Calculated properties

- gaseous Ir4F20, from the crystal with space group P21/c, 2 formula units per primitive cell, hypothetical packing copied from the Rh analogue: r2SCAN on an unrelaxed geometry taken from a crystal energy of the broken-symmetry S = 2 state relative to the S = 4 state 0.0 kJ/mol, energy of the broken-symmetry S = 0 state relative to the S = 4 state 1.0 kJ/mol, energy of the broken-symmetry S = 1 state relative to the S = 4 state 26.0 kJ/mol, energy of the S = 0 state relative to the S = 4 state 276 kJ/mol, energy of the S = 6 state relative to the S = 4 state 438 kJ/mol